harmonic transition-state theory on rev-vdW-DF2 predicts that AlHI<sub>2</sub>* → AlI<sub>2</sub>* + H* on Mo(110) (remark: this method missed its lab check on barriers; no saddle, as the path falls straight to the products; a reactant or product has no intact minimum; further bonds break past the saddle) has a log10 of the reactive uptake coefficient per gas-surface collision at T = 300 °C of 0.0. r2SCAN+rVV10 predicts that polar orthorhombic (Pca21) ZrO2 with Ge on 6.25% of the cation sites, with the dopants filling adjacent cation planes in turn, normal to the polar phase's b axis (stress-free, Zr30Ge2O64 cell, single domain, axis 1 the long one and 3 along the polarization as counted from fluorite) (remark: not checked against measurements) has a stiffness tensor element c<sub>11</sub> of 320 GPa, a stiffness tensor element c<sub>22</sub> of 379 GPa, a stiffness tensor element c<sub>33</sub> of 387 GPa, a stiffness tensor element c<sub>23</sub> of 128 GPa, a stiffness tensor element c<sub>13</sub> of 105 GPa and a stiffness tensor element c<sub>12</sub> of 133 GPa. B2GP-PLYP-D3(BJ)//ωB97X-D3(BJ) predicts that dissociative ionization of gas-phase RuHF<sub>3</sub> by electron impact to give RuHF<sub>2</sub>⁺ + F + 2e⁻ (remark: not checked against measurements; a ground state's spin is unsure) has a thermodynamic energy threshold E<sub>thr</sub> at 0 K of 13.69 eV. DFT (LDA) predicts that perovskite-type BaSnO<sub>3</sub> (SG I4/mcm, relaxed to stress = 0, a<sub>pc</sub> ≤ b<sub>pc</sub> ≤ c<sub>pc</sub>, 1 domain, 0 K, const. strain) (remark: not checked against measurements; its symmetry isn't settled) has a dielectric constant along b between fields of ±1 MV/cm of 20.4, an induced polarisation along the b axis at 1 MV/cm of 1.72 μC/cm2 and a b-axis energy storage density (ESD) at 1 MV/cm of 0.86 J/cm³. r2SCAN-D4//ωB97X-D3(BJ) gives the reactant complex of the gas-phase reaction Ti(N(CH3)2)4 + Si(OH)(NH2)3 → Ti(OSi(NH2)3)(N(CH3)2)3 + HN(CH3)2 (singlet; second reactant: a molecular model of a silanol on nitride; surface modeled: silicon nitride) (remark: not checked against measurements) an enthalpy relative to the separated reactants at 298 K of -39.0 kJ mol⁻¹. r2SCAN with half a core hole gives an O atom (neighbours Zn at 2.02 Å (which has 4 O), Zn at 2.04 Å (4 O), In at 2.13 Å (5 O), In at 2.57 Å (6 O), In at 2.62 Å (5 O); 1.77 Å from the defect) at an O vacancy (charge +2; the missing O was bonded to 3 In and 1 Zn; nearest metals In at 2.0 Å, In at 2.2 Å, In at 2.6 Å, Zn at 2.8 Å and Zn at 2.9 Å) in amorphous indium zinc oxide with an atomic In:Zn ratio of 1:3 (remark: such values missed their lab check; a learned potential made the glass; includes a lasting rearrangement of the glass) an E<sub>onset</sub>(with defect) − E<sub>onset</sub>(without defect) for the same atom's O K-edge absorption of -0.81 eV and an O K-edge XAS centroid shift vs. the same atom in the defect-free structure of -0.31 eV. DD-RSH-CAM gives Re on Hf's site in HfO2 in Pca21 (remark: spin-orbit coupling matters here, and is left out; less sure for a partly filled d or f shell) a (0/-) charge transition level above the VBM of 5.19 eV and a (0/-) charge transition level below the CBM of 1.91 eV. HISS predicts that an O vacancy near the interface of amorphous Al<sub>2</sub>O<sub>3</sub> on cubic bixbyite In<sub>2</sub>O<sub>3</sub>(001) (7.3 Å into the bixbyite In2O3 from interface 1, total charge +2, reaction: H in the O vacancy + H on a nearby anion → the vacancy + H2) (remark: one path at one site in one model; may include a change elsewhere in the stack; not checked against measurements) has a barrier for the forward reaction of 0.84 eV, a reverse barrier of 0.12 eV and an energy of reaction (final minus initial state) of 0.72 eV. PBEsol ΔSCF on HSE06 geometries gives an O atom (bonded to 2 Si at 1.65 to 1.66 Å with an angle of 121°; 2.8 Å from the defect's centre; 1.0 Å into the amorphous SiO2 from the interface at the Si face (0001) of 4H-SiC) at an O dangling bond (backed by one Si) with F in place of the O (charge 0; 3.3 Å into the amorphous SiO2 from the interface at the Si face (0001) of 4H-SiC) in a stack of 4H-SiC slab with SiO<sub>2</sub>-covered polar surfaces (remark: atoms' shifts narrowly missed their lab check; one small model of the interface) a XPS binding-energy shift of O 1s from the same atom's defect-free value of -0.37 eV, a contribution of initial-state effects to the oxygen 1s XPS shift compared with the same atom without the defect of -0.44 eV and a core-hole screening contribution to the O 1s shift with respect to the same atom in the absence of the defect of 0.07 eV. r2SCAN-D4/SMD//B3LYP-D4 gives the aqueous cleavage of the Si-N bond of Si(NH2)2(OH)-NH2 (a cluster model of silicon nitride) by HF (3 further explicit waters, etchant at 1 mol/L, an alternative to the lowest path found, associative path) (remark: this method missed its lab check; ωB97M-V's Si-N barriers are far below those from measured etch rates) a Δ‡G at 25 °C (greatest increase from the reactants or any preceding local minimum) of 24.9 kJ mol⁻¹. RPBE//rev-vdW-DF2 predicts that MoCl<sub>5</sub> (molybdenum(V) chloride) in P-1, No. 2 (remark: not checked against measurements; has imaginary modes; open d shells are described poorly without a U) has a harmonic-phonon reaction free energy for formation from solid Mo and Cl<sub>2</sub> gas (200 °C, 1 bar) of -0.419 eV/atom, a harmonic-phonon reaction free energy for formation from solid Mo and Cl<sub>2</sub> gas (300 °C, 1 bar) of -0.357 eV/atom and a harmonic-phonon reaction free energy for formation from solid Mo and Cl<sub>2</sub> gas (400 °C, 1 bar) of -0.297 eV/atom. HSE06 on r2SCAN geometries predicts that an O atom (bonded to 1 In, 1 Ga and 1 Zn; 3.19 Å from the defect) at an O vacancy holding one H (charge -1; as H on metal; the missing O was bonded to 3 In; nearest metals In at 1.9 Å, In at 1.9 Å, In at 2.0 Å, Zn at 2.9 Å and Ga at 3.5 Å) in a-InGaZnO<sub>4</sub> (cooling rate 3 K/ps) (remark: such values missed their lab check; a learned potential made the glass; metals trap two of the electrons, and in HSE06 such forms are almost never as stable as charge +1; includes a lasting rearrangement of the glass) has a ¹⁷O C_Q of 4.72 MHz. r2SCAN+rVV10 predicts that N,N'-dimethyl-2,4-pentanediimine (enamine) adsorbed on α-cristobalite SiO2(101) with 4.9 single silanols per nm² (coverage 0.61 per nm², reacted: C7H15N2 (with H from the surface, unbound)) (remark: this method missed its lab check; other products may be lower) has a reactive adsorption energy relative to the gas-phase molecule (negative = exothermic) of -1.27 eV. ωB97X-D3(BJ) predicts that the gas-phase addition Mo((CH3)3CN)2(N(CH3)2)2 + NH3 → Mo((CH3)3CNH)((CH3)3CN)(N(CH3)2)2(NH2) has a ΔS<sub>rxn</sub> at 298 K and 1 bar of -191.8 J/(mol K) and a zero-point energy difference (products minus reactants) of 16.0 kJ mol⁻¹. scalar-relativistic Hartree-Fock gives an isolated pair of neutral N and Y atoms (lowest electronic state found, relative to the separate atoms) (remark: not checked against measurements) a potential energy of interaction with the atoms 0.45 Å apart of 798.1 eV, a potential energy of interaction with the atoms 0.5 Å apart of 594.6 eV, a potential energy of interaction with the atoms 0.6 Å apart of 348.0 eV, a potential energy of interaction with the atoms 0.7 Å apart of 207.1 eV, a potential energy of interaction with the atoms 0.8 Å apart of 122.2 eV and a potential energy of interaction with the atoms 0.9 Å apart of 71.24 eV. CCSD(T)//PBE0-D3(BJ) predicts that the gas-phase reaction SiMe2Cl2 + HF → SiMe2FCl + HCl (remark: not checked against measurements; the barrier from the reactants' complex may be much higher) has an enthalpy of activation, ΔH‡, at T = 298 K for a single step, with separated reactants as the zero of enthalpy of 118.1 kJ mol⁻¹. B2GP-PLYP-D3(BJ)//ωB97X-D3(BJ) gives the gas-phase dissociative ionization e⁻ + Hf(vinyl)(OMe)3 → Hf(OMe)3⁺ + C2H3 + 2 e⁻ (remark: not checked against measurements) a thermodynamic energy threshold E<sub>thr</sub> at 0 K of 9.67 eV. RPBE gives the Σ53 (720)[001] symmetric tilt grain boundary in fcc Ir (remark: not checked against measurements) a work of separation of 3.74 J/m^2. harmonic transition-state theory on RPBE//rev-vdW-DF2 predicts that the reaction AlH3(N(CH3)3)* → AlH2(N(CH3)3)* + H* on Co(0001) (remark: it probably has a faster way to split) has a log10 of the site-normalized backward rate constant in s⁻¹ at unit coverages, 300 °C of 11.9 and a log10 of the reactive uptake coefficient per gas-surface collision at T = 300 °C of 0.0. DFT-PBEsol predicts that Al on N's site in a stack of amorphous HfO<sub>2</sub> between TiN(111) electrodes with 5.2 more O per nm² (at interface 1, in the electrode monolayer next to the oxide, with 6 Ti–defect bonds, 8.6×10¹³ cm⁻²) (remark: one site in one model; the defect moves or rebonds away from this site; includes a wider rearrangement of the stack; the oxide holds a little charge at the Fermi level; only its sign was checked against measurements) has a ΔΦ<sub>e</sub>, positive for increasing effective work function of 0.30 eV. optB88-vdW//rev-vdW-DF2 predicts that the reaction Cu(CH3CH(CH2)CH3)* + H* → Cu* + CH3CH(CH3)CH3* on Al-terminated θ-CuAl2(001) (remark: this method puts whole depositions too far uphill; the surface itself rearranges) has a ΔE<sub>r</sub> (each adsorbed species calculated separately) of -0.40 eV. rev-vdW-DF2 predicts that the surface reaction TaBr<sub>5</sub>* + H* → TaBr<sub>4</sub>* + HBr* on the Si-terminated TaSi<sub>2</sub>(10-12) surface (remark: this method puts whole depositions too far uphill) has a ΔE<sub>r</sub> (each adsorbed species calculated separately) of 0.73 eV. PBEsol on rescaled r2SCAN geometries (VASP) predicts that one Ge atom replacing one C atom at the (5,3)-type triple Shockley SF on (0001) in SiC (carborundum) in P6<sub>3</sub>mc, No. 186 (4H structure, Zhdanov indices listed towards the silicon face, 0 charge state, its cubic site in the unfaulted crystal taken as zero) (remark: not checked against measurements) has a site energy at 0.9 Å from the fault center toward the cation face (cubic stacking) of 0.007 eV, a segregation energy E<sub>seg</sub> (negative if favorable) in locally cubic stacking, 1.6 Å from the fault center on the anion-face side of 0.034 eV and a relative energy of the site with local hexagonal stacking 3.5 Å from the fault midplane on the cation-face side of -0.002 eV. DFT (r2SCAN) gives cleavage along the (111) plane of CdTe (cadmium(II) telluride) in F-43m, No. 216 (cleavage between adjacent Cd and Te planes spaced 2.84 Å apart) an unrelaxed separation energy at an opening displacement of 1.05 Å of 0.690 J/m^2, an unrelaxed separation energy at an opening displacement of 1.4 Å of 0.912 J/m^2, an unrelaxed separation energy at an opening displacement of 1.9 Å of 1.147 J/m^2, an unrelaxed separation energy at an opening displacement of 2.6 Å of 1.331 J/m^2 and an unrelaxed separation energy at an opening displacement of 3.6 Å of 1.437 J/m^2.